Within HSE06, Ca4SbBr5 (space group C2/m) (+3% uniaxial strain along [010], other dimensions held) is found to have an average nearest-neighbor distance ⟨dNN⟩ of 2.986 Å, a minimum first-shell distance around Br of 2.935 Å and a first-shell Br bond distance (max.) of 3.161 Å.
ZnNi3Sr2Ge4 (space group P-4m2) (on the lattice of Sr2Pt3ZnGe4) was studied in r2SCAN, where its average nearest-neighbor distance ⟨dNN⟩ equals 2.694 Å and its mean first-shell distance ⟨R⟩ for the Ni site equals 2.526 Å.
PtCdF6 (space group P-31c) (on the lattice of ZnPtF6) was studied in r2SCAN, where its average nearest-neighbor distance ⟨dNN⟩ equals 1.961 Å and its ⟨d⟩ from the Cd site to its 6 NNs equals 2.194 Å.
Al6Cu2MoNb3 (space group P3m1) (+3% shear strain between [11-20] and [0001]) was studied in r2SCAN, where its average nearest-neighbor distance ⟨dNN⟩ equals 2.576 Å, its minimum first-shell distance around Mo equals 2.816 Å and its first-shell Mo bond distance (max.) equals 3.176 Å.
Nb2Se3 (space group P2_1/m) (+3% shear strain between [001] and [010]) was studied in r2SCAN, where its average nearest-neighbor distance ⟨dNN⟩ equals 2.573 Å, its minimum first-shell distance around Se equals 2.516 Å and its first-shell Se bond distance (max.) equals 3.032 Å.
Within r2SCAN, W13Ta3 (space group Amm2) (+2% uniaxial strain along [010], other dimensions held) is found to have an average nearest-neighbor distance ⟨dNN⟩ of 2.756 Å, a minimum first-shell distance around W of 2.731 Å and a first-shell W bond distance (max.) of 2.826 Å.
post-perovskite MgGeO3 (space group Cmcm) (+1% biaxial strain in the (001) plane, other dimensions held) was studied in r2SCAN, where its average nearest-neighbor distance ⟨dNN⟩ equals 1.938 Å, its minimum first-shell distance around Ge equals 1.903 Å and its first-shell Ge bond distance (max.) equals 1.923 Å.
Within r2SCAN, alpha-V2O5 (space group Pmmn) (+1.5% shear strain between [010] and [001]) is found to have an average nearest-neighbor distance ⟨dNN⟩ of 1.697 Å, a minimum first-shell distance around V of 1.590 Å and a first-shell V bond distance (max.) of 2.034 Å.
Within PBEsol, BaMnSb2O8 (space group C2/m) (spins 120° spiral) is found to have an average nearest-neighbor distance ⟨dNN⟩ of 1.942 Å.
Within r2SCAN, WZnO4 (space group P2/c) (on the lattice of MnWO4) is found to have an average nearest-neighbor distance ⟨dNN⟩ of 1.892 Å and a ⟨d⟩ from the Zn site to its 6 NNs of 2.146 Å.
TiY3O (space group Pm-3m) (on the lattice of Y3ZrO) was studied in r2SCAN, where its average nearest-neighbor distance ⟨dNN⟩ equals 2.623 Å and its ⟨d⟩ from the Ti site to its 12 NNs equals 3.425 Å.
Po3AsP (space group P2/c) (+2.25% biaxial strain in the (100) plane, other dimensions held) was studied in r2SCAN+D3(BJ), where its average nearest-neighbor distance ⟨dNN⟩ equals 2.773 Å, its minimum first-shell distance around P equals 2.688 Å and its first-shell P bond distance (max.) equals 3.295 Å.